DFT results

Crystal	Case	Method	Remark	⁹¹Zr isotropic hyperfine coupling constant [MHz]
monoclinic zirconium dioxide	oxygen vacancy paired with oxygen-site chlorine, charge +2, spin 1/2, on the O site with 3 Zr at a mean 2.09 Å and the O site with 3 Zr at a mean 2.09 Å, about C1 symmetry, nucleus: Zr with 6 O at 2.03 to 2.29 Å and 1 Cl at 2.55 Å, 6.07 Å from the atom with the most spin	HSE06	hardly checked against measurements for such a metal; much of the isotropic part may be the PAW potential's error; the isotropic part is numerically unsure by about 3 MHz; the orbital term is left out, and may be large; the isotropic part lacks core polarization	-11.9